* tetragonal P42/nmc ZrO₂ with La substituting 6.25% of the cation sites and charge-compensating vacancies on 1.56% of the O sites, epitaxially strained to the (111) plane of the polar phase at +2% biaxial strain, in its own lowest-energy orientation, single Zr₃₀La₂O₆₃ SQS: DFT (PBEsol) (remark: not checked against measurements; the tetragonal cell is distorted, and is tetragonal only on average) ε∞ (mean) 5.45
* Nb,N-codoped t-HfO₂ (P42/nmc) with 6.25% Nb on the cation sublattice and 3.12% N on the anion sublattice, relaxed lattice parameters and positions (zero stress), one Hf₃₀Nb₂O₆₂N₂ SQS, no configurational averaging: DFT-LDA (remark: not checked against measurements; the cell is held, and may deform if free) ε∞ (mean) 5.44
* tetragonal P42/nmc Hf₀.₅Zr₀.₅O₂ with Sr substituting 6.25% of the cation sites and charge-compensating vacancies on 3.12% of the O sites, epitaxially strained to the (111) plane of the polar phase at 0% biaxial strain, in its own lowest-energy orientation, single Hf₁₅Zr₁₅Sr₂O₆₂ SQS: DFT (PBEsol) (remark: not checked against measurements; the tetragonal cell is distorted, and is tetragonal only on average) ε∞ (mean) 5.22
* tetragonal P42/nmc Hf₀.₅Zr₀.₅O₂ with Y substituting 6.25% of the cation sites and charge-compensating vacancies on 1.56% of the O sites, epitaxially strained to the (001) plane of the polar phase at -3% biaxial strain, in its own lowest-energy orientation, single Hf₁₅Zr₁₅Y₂O₆₃ SQS: DFT-LDA (remark: not checked against measurements) ε∞ (mean) 5.34
* Nb,N-codoped t-ZrO₂ (P42/nmc) with 12.5% Nb on the cation sublattice and 6.25% N on the anion sublattice, relaxed lattice parameters and positions (zero stress), one Zr₂₈Nb₄O₆₀N₄ SQS, no configurational averaging: HSE06 hybrid DFT (remark: not checked against measurements; the tetragonal cell is distorted, and is tetragonal only on average) ε∞ (mean) 5.02
* tetragonal (P42/nmc) HfO2 with In on 6.25% of the cation sites and compensating vacancies on 1.56% of the O sites, clamped to the polar phase's (111) plane at -2% biaxial strain, in its own lowest orientation, one quasi-random Hf30In2O63 cell: r2SCAN+rVV10 (remark: not checked against measurements; the tetragonal cell is distorted, and is tetragonal only on average) ε∞ (mean) 4.60
* polar o-ZrO₂ with 25% of the cations replaced by Sn, relaxed lattice parameters and positions (zero stress), one Zr₂₄Sn₈O₆₄ SQS, no configurational averaging: DFT-LDA (remark: not checked against measurements) ε∞ (mean) 5.39
* Hf₀.₇₅Zr₀.₂₅O₂:Sc (6.25 cat%) in the monoclinic P21/c phase with compensating V_O on 1.56% of sites, relaxed lattice parameters and positions (zero stress), one Hf₂₃Zr₇Sc₂O₆₃ SQS, no configurational averaging: DFT (PBEsol) (remark: not checked against measurements) ε∞ (mean) 4.99
* tetragonal (P42/nmc) ZrO2 with Ca on 6.25% of the cation sites and compensating vacancies on 3.12% of the O sites, clamped to the polar phase's (001) plane at -2% biaxial strain, in its own lowest orientation, one quasi-random Zr30Ca2O62 cell: DFT (PBEsol) (remark: not checked against measurements) ε∞ (mean) 5.44
* monoclinic (P21/c) Hf0.5Zr0.5O2 with Ta on 3.12% of the cation sites and N on 1.56% of the anion sites, stress-free, one quasi-random Zr16Hf15TaO63N cell: DFT (PBEsol) (remark: not checked against measurements) ε∞ (mean) 5.22
* tetragonal P42/nmc Hf₀.₅Zr₀.₅O₂ with Sr substituting 3.12% of the cation sites and charge-compensating vacancies on 1.56% of the O sites, epitaxially strained to the (111) plane of the polar phase at 0% biaxial strain, in its own lowest-energy orientation, single Zr₁₆Hf₁₅SrO₆₃ SQS: r2SCAN+rVV10 (remark: not checked against measurements) ε∞ (mean) 4.88
* (Al,Si):Hf₀.₅Zr₀.₅O₂, tetragonal P42/nmc, 6.25% Al plus 3.12% Si cation-site substitution with compensating vacancies on 1.56% of O sites, relaxed lattice parameters and positions (zero stress), one Zr₁₅Hf₁₄Al₂SiO₆₃ SQS, no configurational averaging: r2SCAN meta-GGA (remark: not checked against measurements; the tetragonal cell is distorted, and is tetragonal only on average) ε∞ (mean) 4.69